B3 AlSb, Al-site Ir (IrAl) | HSE | highest stable charge q 1 e | lowest charge state that is stable -2 e